First-principles data

crystal  space group  case  observed  theory  remark  result
Au2AgIn  Pmmn  -  -  r²SCAN  -  heat of formation -0.2 eV/atom
Y12Ni6Te  Im-3  -  -  r²SCAN  -  atomic volume 25 Å3/atom
HfAuZn2  Cmcm  -  -  r²SCAN  -  modulus of rigidity (G) 53.7 GPa; elastic modulus (E) 142 GPa; Poisson's ratio 0.33; crystallographic density Dx 12.6 g/cm^3; modulus of hydrostatic compression 135 GPa; universal anisotropy index (5G_V/GR + KV/KR − 6) 0.84
Cs2LaInBr6  P2_1/c  -  -  r2SCAN+rVV10  -  mean Cs Bader volume 40.1 Å³; mean La Bader volume 21.6 Å³; mean In Bader volume 30.4 Å³; mean Br Bader volume 43.8 Å³
NiSnSe4  C2/m  -  -  r2SCAN+rVV10  -  magnetic moment per atom 0.0 Bohr magnetons per atom
NbSeSBr2  P-1  -  -  HSE06  -  calculated direct gap Eg^dir 2.34 eV; bandgap calculated with spin–orbit coupling (SOC) 2.27 eV
GdTi2O5  Pbam  155Gd Mössbauer parameters  -  r²SCAN  -  Gd IS (vs. SmPd3 source) 0.62 mm/s; e²qQ for Gd 6.03 mm/s; Vzz(Gd) 13.7 ×10²¹ V/m²; EFG asymmetry (Gd) 0.97
TiPtCuAu  I-4m2  -  -  r²SCAN  -  calculated VBM–CBM gap 0.0 eV
LaEu2Pt3Pb3  Amm2  -  -  r²SCAN  -  ρλ along the worst axis 42.3 ×10⁻¹⁶ Ω m²
Y3CuSe6  P2_1/m  -  -  r²SCAN  -  electron effective mass along [010] 0.051 m_e; electron mass 4° off the [101] direction 3.7 m_e; electron mass 9° off the [10−1] direction 5.7 m_e
La2TiO5  Pnma  -  -  GW (G₀W₀@r2SCAN)  -  calculated direct gap Eg^dir 5.81 eV; Z_VBM 0.75; spectral weight of the quasiparticle peak at the CBM 0.75; bandgap calculated with spin–orbit coupling (SOC) 5.65 eV; calculated spin-orbit-corrected direct band-gap energy 5.81 eV
Pd6AgBi2  C2/m  -  -  r²SCAN  -  heat of formation -0.2 eV/atom
K4HgSb2  R-3m  -  -  r2SCAN+rVV10  -  ΔE(VB1–VB2) 0.00 eV
ZrNb2Ge2  P4/mbm  -  -  r²SCAN  metallic, and in good metals electrons carry most of the heat  ratio of bulk modulus to shear modulus 1.63; vl 6.18 km/s; shear-wave speed cs 3.59 km/s; mean acoustic wave velocity 3.99 km/s; Debye temperature TD 457 K; minimum phonon thermal conductivity 1.1 W/(m·K)
LaCuS2  Pnma  -  -  r²SCAN  -  Vzz(La) 3.06 ×10²¹ V/m²; EFG asymmetry (La) 0.32; modulus of the lanthanum nuclear quadrupole coupling e²Qq/h 15.2 MHz; maximum lanthanum nuclear quadrupole resonance (NQR) frequency 3.23 MHz; Vzz(Cu) -2.89 ×10²¹ V/m²; EFG asymmetry (Cu) 0.00
Sr4Cu2Fe3O8Se2  I4/mmm  -  -  r²SCAN  -  atomic volume 14 Å3/atom
Sc6BiAs2Se3  C2/m  -  -  r²SCAN  -  elastic stiffness constant C11 164 GPa; elastic stiffness constant C12 35.5 GPa; elastic stiffness constant C13 38.2 GPa; elastic stiffness constant C22 147 GPa; elastic stiffness constant C23 61.4 GPa; elastic stiffness constant C33 142 GPa
MgTiIr4Zn2  P4/mmm  -  -  r²SCAN  -  closest Ir–Zn contact distance 2.62 Å; closest Ti–Ir contact distance 2.62 Å; closest Mg–Ir contact distance 2.64 Å
TaB2  I4_1/amd  -  TaB2 (P6/mmm): cohesive energy = 502.9 kcal/mol (derived from the formation enthalpy)  r²SCAN  -  Fermi-level density of states g(EF) in the presence of SOC 0.30 per eV per atom; atomisation energy per atom including spin-orbit effects 7.29 eV/atom
Ra3Yb4O9  R32  -  -  r²SCAN  -  formation energy relative to the convex hull 0.0 meV atom⁻¹; cohesive energy per atom 5.54 eV/atom; crystallographic density Dx 9.37 g/cm^3; energy of formation including the spin-orbit interaction -3.194 eV/atom
K3Pa2NpSe6  C2/m  -  -  r2SCAN+rVV10  -  atomic volume 29 Å3/atom
K2PdO3  P63/mcm  -  -  r²SCAN  -  modulus of the oxygen nuclear quadrupole coupling e²Qq/h 8.95 MHz; maximum oxygen nuclear quadrupole resonance (NQR) frequency 2.66 MHz
Ba2CdUS6  C2/m  -  -  r2SCAN+rVV10  -  closest U–S contact distance 2.53 Å; closest Cd–S contact distance 2.63 Å; closest Ba–S contact distance 3.13 Å
Na2Sr(CO3)2  R-3  -  -  r²SCAN  -  non-SOC r2SCAN band gap 4.91 eV
GaTiF5  C2/c  -  -  r2SCAN+U  -  conduction-band density-of-states effective mass 17 m_e; CB effective density of states at 300 K 1.8e+21 per cm³; splitting between the lowest and second-lowest conduction bands 0.05 eV; effective mass of a hole (m*h) 1.6 m_e; mh* (DOS) 2.3 m_e; 300 K effective density of valence-band states NV 8.7e+19 per cm³
RbBSe3  P2_1/c  -  -  r2SCAN+rVV10  -  ratio of bulk modulus to shear modulus 1.79; vl 2.82 km/s; shear-wave speed cs 1.60 km/s; mean acoustic wave velocity 1.77 km/s; Debye temperature TD 177 K; minimum phonon thermal conductivity 0.38 W/(m·K)
NbNiRuPt  Pmmm  -  -  r²SCAN  -  bare Drude plasma energy 4.20 eV; minimum unscreened ħω_p over polarizations 3.52 eV; lowest volume plasmon energy Ep 13.29 eV; absorptance averaged over the solar spectrum in the opaque limit 36 %; visible light transmittance of a 10 nm film 9 %; hyperbolic bandwidth 0.00 eV
V2Mo  I4/mmm  -  -  r²SCAN  -  wavelength of the dip in R(λ) 400 nm; reflectivity at the bottom of the spectral dip 54 %
HfTiP2  P-3m1  -  -  r²SCAN  -  D(EF) 0.32 per eV per atom
CsRbGeO2Se  C2/m  -  -  r2SCAN+rVV10  -  hole effective mass at 6° from the c* axis 2.3 m_e; b-axis hole effective mass 8.1 m_e; valence-band hole effective mass at an angle of 6° to a 9.1 m_e
Ba2MgS3  Pnma  -  -  r2SCAN+rVV10  -  closest Mg–S contact distance 2.39 Å; closest Ba–S contact distance 3.16 Å
Cs2RbPaF8  I-4m2  -  -  r2SCAN + spin-orbit coupling  -  energy separation of the spin-split valence bands 2 meV; SOC-induced conduction-band spin splitting 0.00 meV